{"compound": "Al2Ag3Ni3", "space_group": "Pmm2", "system": "(001)-plane biaxial strain: -1%", "method": "DFT-PBEsol", "density of states within about 0.2 eV of the Fermi level [states/eV per atom]": 0.542}
{"compound": "VTi4CN4", "space_group": "Immm", "system": "(001)-plane biaxial strain: -1.5%", "method": "DFT-PBE", "density of states within about 0.2 eV of the Fermi level [states/eV per atom]": 0.444}
{"compound": "rock-salt LaAs", "system": "+1% strain along the [111] axis, no transverse cell relaxation", "method": "DFT-PBEsol", "remark": "doubtful", "density of states within about 0.2 eV of the Fermi level [states/eV per atom]": 0.113}
{"compound": "LaB6", "space_group": "Pm-3m", "system": "+3% (001) biaxial strain, out-of-plane dimension fixed", "method": "vdW-DF-cx", "density of states within about 0.2 eV of the Fermi level [states/eV per atom]": 0.139}
{"compound": "CoNiSi2", "space_group": "Pmn21", "method": "rev-vdW-DF2", "density of states within about 0.2 eV of the Fermi level [states/eV per atom]": 0.333}
{"compound": "In2PN", "space_group": "R3m", "method": "PBE+D3", "density of states within about 0.2 eV of the Fermi level [states/eV per atom]": 0.119}
{"compound": "PtCo3Si4", "space_group": "Amm2", "method": "DFT-PBEsol", "density of states within about 0.2 eV of the Fermi level [states/eV per atom]": 0.589, "spin polarisation near the Fermi level [%]": -29.08, "largest spin moment on one atom [μB]": 0.427}
{"compound": "NiIrSi2", "space_group": "Pmn21", "method": "DFT (LDA)", "density of states within about 0.2 eV of the Fermi level [states/eV per atom]": 0.174}
{"compound": "Ba3AgN", "space_group": "P63/mmc", "method": "LDA (VWN)", "remark": "doubtful", "density of states within about 0.2 eV of the Fermi level [states/eV per atom]": 0.780}
{"compound": "4H-Ag", "space_group": "P63/mmc", "system": "initial structure: P63/mmc", "method": "LDA (VWN)", "density of states within about 0.2 eV of the Fermi level [states/eV per atom]": 0.274}
{"compound": "AlSb", "space_group": "P-6m2", "method": "DFT-PBE", "density of states within about 0.2 eV of the Fermi level [states/eV per atom]": 0.526}
{"compound": "AlCu2Pt", "space_group": "R-3m", "method": "DFT-PBE", "density of states within about 0.2 eV of the Fermi level [states/eV per atom]": 0.392, "mean Fermi velocity [10⁵ m/s]": 6.322, "Drude plasma energy (mean over directions) [eV]": 6.606, "Drude plasma energy (in the basal plane) [eV]": 7.471, "Drude plasma energy (along c) [eV]": 4.394, "resistivity times mean free path, ρλ (mean over directions) [10⁻¹⁶ Ω m²]": 8.856}